DFT results

When Ca-site La in Ba$_2$CaWO$_6$ in No. 87 is calculated with r²SCAN with HSE06 band edges (remark: further charges may be stable), the no. of unpaired e⁻ (charge +1) is 0.00 and the no. of unpaired e⁻ (charge 0) is 1. When TiTe$_3$ in No. 11 is calculated with r²SCAN+rVV10, the energy of exfoliation is 25.3 meV/Å², the E$_{exfol}$/atom is 70 meV per atom, the monolayer DOS at E$_F$ is 0.37 per eV per atom, the single-layer work function Φ is 4.89 eV and the out-of-plane distance between a layer's outermost nuclei is 6.56 Å.